Computed values

Co$_{2}$AgCu$_{2}$ in R$\bar{3}$m was studied in vdW-DF (remark: doubtful: it includes the strain energy of another functional's geometry), where its heat of formation equals 0.2 eV/atom.
Mg$_{3}$Al$_{2}$N$_{4}$ in C2/c (-0.75% (010) biaxial strain) was studied in PBEsol, where its cell volume per atom equals 11 Å³ per atom.
Within optB88-vdW, Sr3Hf2ZrO9 in P4/mmm (remark: doubtful) is found to have a hole eff. mass (directional harmonic avg.) of 1.220 m_0.
In$_{3}$NPAs in Imm2 was studied in WC (remark: doubtful: it includes the strain energy of another functional's geometry), where its heat of formation equals 0.0 eV/atom.
In$_{5}$Sn in R32 (-2% (0001) biaxial strain) was studied in LDA (remark: doubtful: the k-mesh, or the interpolation on it, may be too coarse), where its N(E) within ~0.2 eV of E$_{F}$ equals 0.522 states/eV per atom.
Within PBEsol, LiGaMo$_{2}$O$_{8}$ in P$\bar{1}$ (-1.2% (010) biaxial strain) is found to have a lowest ω$_{opt}$(Γ) (< 0 if imaginary) of 78.09 cm-1, a direction-averaged optical dielectric constant of 3.900 and a n$_{avg}$ (long-wavelength limit, mean over directions) of 1.975.
GaSb$_{3}$SeTe$_{5}$ in Imm2 (-1% [010] uniaxial strain) was studied in PBEsol (remark: doubtful), where its N(E) within ~0.2 eV of E$_{F}$ equals 0.467 states/eV per atom.
TaNbO4 in P-421m (+0.75% shear strain between [001] and [100]) was studied in PBE, where its N(E) within ~0.4 eV of E$_{F}$ equals 0.457 states/eV per atom, its strain energy per atom equals 0.197 meV atom⁻¹ and its shear stress component equals 0.704 GPa.
LiCdBi in F$\bar{4}$3m (in the unit cell of LiMgBi) was studied in vdW-DF-cx, where its Poisson's ratio (Voigt–Reuss–Hill average) equals 0.336, its longitudinal sound speed in the polycrystalline material equals 2.874 km s⁻¹, its S-wave velocity of the polycrystalline material equals 1.428 km s⁻¹ and its elastic-constant Debye temperature T$_{D}$ equals 160.1 K.
AuAgPb$_{3}$ in C2 (-1.5% [001] uniaxial strain) was studied in r²SCAN, where its N(E) within ~0.2 eV of E$_{F}$ equals 0.413 states/eV per atom, its strain energy per atom equals 0.096 meV atom⁻¹ and its σ (uniaxial, tension positive) equals 0.065 GPa.
CdHgZn$_{2}$Te$_{4}$ in I$\bar{4}$ (+2.25% [110] uniaxial strain) was studied in PBEsol, where its cell volume per atom equals 31 Å³ per atom.
CdSiP$_{2}$ (cadmium silicon diphosphide) in P3m1 was studied in PET-MAD-S 1.6 (machine-learned potential), where its heat of formation equals -0.1 eV/atom. As measured, CdSiP2 (I-42d) has a formation enthalpy of -108.8 kJ/mol, or -0.2819 eV/atom.
Within SevenNet-l3i5 (machine-learned potential), WMo$_{2}$ in Fmmm (+1.5% (001) biaxial strain) (remark: without LO-TO splitting) is found to have a highest Γ-point phonon frequency of 215 cm-1.
Within PBEsol, HfSi$_{3}$O$_{8}$ in C2 (remark: doubtful) is found to have a hole eff. mass (directional harmonic avg.) of 2.198 m_0.
SnGe$_{5}$N$_{8}$ in Pm was studied in PBEsol, where its cell volume per atom equals 13 Å³ per atom.
Within PBE, Pb$_{2}$ZrHfO$_{6}$ in Fm$\bar{3}$m is found to have a heat of formation of -2.5 eV/atom.